Computed values

| Formula | Case | Theory | Remark | Result |
|---|---|---|---|---|
| zinc-blende indium(III) phosphide | phosphorus-phosphorus pair (P_In–P_In), charge 0, C1 symmetry, local vibrational mode: the highest of 15 found about its light atoms | RPBE at r²SCAN's lattice | further local modes may be missing | ω_harm (64-site cell, 1 k-point) 426 cm-1 |
| sinoite (disilicon dinitride oxide) | chromium replacing silicon (Cr_Si), charge +1, spin 1/2, about C1 symmetry, nucleus: Si with 1 O at 1.61 Å and 3 N at 1.71 to 1.75 Å, 3.12 Å from the atom with the most spin | r²SCAN on HSE06 geometries | the isotropic part lacks core polarization | isotropic part of the ²⁹Si hyperfine tensor -23.9 MHz; ²⁹Si anisotropic HFCC A_aniso (A∥ = A_iso + 2A_aniso) -1.83 MHz |
| single Mo adatom on Cu(111) with Cr in a quarter of its top layer | - | r²SCAN+rVV10 | not checked against measurements; functionals disagree on its spin; the added element's arrangement is assumed | activation energy for adatom hopping along the easiest direction 0.150 eV |
| zinc at the Σ3 (111) coherent twin boundary with a [1-10] tilt axis in fcc iridium | on Ir sites, solute coverage 5.21 atoms/nm² | r²SCAN + Landauer transport | this method missed its lab check on pure metals' clean boundaries; may not be converged | segregation-induced change in GB specific resistance 0.503 fΩ m²; resistance–area product (RA) 0.601 fΩ m²; mean electron reflectance 53.3 %; area-normalised Landauer conductance, G/A 0.8863 ×10¹⁵ S/m² |